First-principles data

HSE06 ΔSCF on r2SCAN+rVV10 geometries predicts that an O atom (in OH; bonded to H, and to Hf of the surface; accepting an H bond from O) of reacted H2O (split into OH (on Hf) and H (on O)) on pristine surface of amorphous HfO2 (areal coverage of 0.84 per square nanometer) (remark: its lab check passed, but had no case like this; one small patch, and a learned potential made the glass; other products may be lower) has a binding energy Eb of the oxygen 1s level with respect to the vacuum level of the surface without adsorbates (calibrated to one measured line) of 536.73 eV and an O 1s chemical shift referenced to the substrate's own O 1s line of 1.11 eV. PBEsol ΔSCF on r2SCAN+rVV10 geometries predicts that a surface O atom (bonded to H and Si, and to W of the adsorbate; donating an H bond to O; 0.2 Å below the adsorbate-free surface's top heavy atom) beside the adsorbed product of the step O-WCl4* + NH3 → O-WCl3(NH2)* + HCl (earlier: WCl5 binds at O-H and loses Cl as HCl) on α-cristobalite SiO2(101) with 4.9 single silanols per nm² (coverage 0.61 per nm²) (remark: its lab check passed, but had no case like this; the product may have lower forms) has a binding energy Eb of the oxygen 1s level with respect to the vacuum level of the surface without adsorbates (calibrated to one measured line) of 538.80 eV and an O 1s chemical shift referenced to the substrate's own O 1s line of 0.86 eV. PBEsol ΔSCF on r2SCAN+rVV10 geometries predicts that a surface O atom (bonded to 2 H and Zn; donating an H bond to O; 0.6 Å above the adsorbate-free surface's top heavy atom) beside intact adsorbed CO2 on hydroxylated wurtzite ZnO(0001), with 5.6 bridging OH per nm² (coverage 0.92 per nm²) (remark: the slab has an unscreened polarization field; the slab's own field lowers the top's lines by roughly 0.2 eV against the substrate's; a bond of the surface opens) has a binding energy Eb of the oxygen 1s level with respect to the vacuum level of the surface without adsorbates (calibrated to one measured line) of 536.44 eV and an O 1s chemical shift referenced to the substrate's own O 1s line of 2.92 eV.